First-principles data

- Cr5Mn6V (No. 65): DFT (r2SCAN) shortest Cr–Mn distance 2.62 Å, shortest V–Mn distance 2.62 Å
- AsCe4S3 (No. 139): DFT (r2SCAN) shortest Ce–S distance 2.92 Å, shortest Ce–As distance 2.94 Å
- Co2Ti3 (No. 123): DFT (r2SCAN) shortest Ti–Co distance 2.58 Å, nearest-neighbour Ti–Ti distance 2.84 Å
- B12H12Mn (No. 12): r2SCAN+rVV10 shortest B–H distance 1.18 Å, shortest Mn–H distance 1.98 Å
- Co3Li5O8 (No. 1): r2SCAN+U shortest Co–O distance 1.81 Å, shortest Li–O distance 1.97 Å
- Ni2RhZn (I4/mmm): DFT (r2SCAN) nearest-neighbour Ni–Ni distance 2.57 Å, shortest Rh–Zn distance 2.57 Å
- Y2CoSi (P21/m): DFT (r2SCAN) shortest Co–Si distance 2.51 Å, shortest Y–Co distance 2.88 Å
- As3Ca2Ni4Zn (No. 115): DFT (r2SCAN) shortest Ni–As distance 2.32 Å, shortest Ni–Zn distance 2.37 Å, shortest Ca–As distance 3.08 Å
- AuSb5Sn4 (No. 139): r2SCAN+rVV10 shortest Au–Sb distance 2.77 Å, shortest Sn–Sb distance 3.00 Å
- Al3MgZr5 (No. 193): DFT (r2SCAN) shortest Zr–Al distance 2.81 Å, nearest-neighbour Mg–Mg distance 2.93 Å, nearest-neighbour Zr–Zr distance 2.93 Å
- As2Ti (No. 58): DFT (r2SCAN) nearest-neighbour As–As distance 2.55 Å, shortest Ti–As distance 2.62 Å
- AgO4SeTl (No. 82): DFT (r2SCAN) shortest Se–O distance 1.66 Å, shortest Ag–O distance 2.34 Å, shortest Tl–O distance 2.78 Å
- Mn3SnTa2 (No. 194): DFT (r2SCAN) nearest-neighbour Mn–Mn distance 2.39 Å, shortest Mn–Sn distance 2.63 Å, shortest Ta–Mn distance 2.98 Å
- B5Ca2Fe3 (No. 5): DFT (r2SCAN) nearest-neighbour B–B distance 1.63 Å, shortest Fe–B distance 1.84 Å, shortest Ca–B distance 2.56 Å
- HgRuF6 (P-1): DFT (r2SCAN) shortest Ru–F distance 1.88 Å, shortest Hg–F distance 2.25 Å
- LaPRh3 (No. 107): DFT (r2SCAN) shortest Rh–P distance 2.24 Å, shortest La–Rh distance 2.98 Å
- LaIrSiN (P4/nmm): DFT (r2SCAN) shortest Si–N distance 1.75 Å, shortest Ir–Si distance 2.37 Å, shortest La–N distance 2.43 Å
- InNiTm (No. 189): DFT (r2SCAN) shortest Ni–In distance 2.64 Å, shortest Tm–Ni distance 2.89 Å
- InMn4Nb (No. 216): DFT (r2SCAN) nearest-neighbour Mn–Mn distance 2.49 Å, shortest Mn–In distance 2.93 Å, shortest Nb–Mn distance 2.94 Å
- BaO8P2Zn2 (No. 148): DFT (r2SCAN) shortest P–O distance 1.51 Å, shortest Zn–O distance 2.06 Å, shortest Ba–O distance 2.88 Å
- FeO6Sr2Zr (No. 123): r2SCAN+U shortest Fe–O distance 1.84 Å, shortest Zr–O distance 2.03 Å, shortest Sr–O distance 2.72 Å
- Fe6Ge6Mn (No. 71): DFT (r2SCAN) shortest Fe–Ge distance 2.47 Å, nearest-neighbour Ge–Ge distance 2.59 Å, shortest Mn–Ge distance 2.76 Å
- As2Ba3O (No. 55): r2SCAN+rVV10 nearest-neighbour As–As distance 2.48 Å, shortest Ba–O distance 2.55 Å
- Ru6Ti5W (No. 71): DFT (r2SCAN) shortest Ti–Ru distance 2.65 Å, shortest W–Ru distance 2.66 Å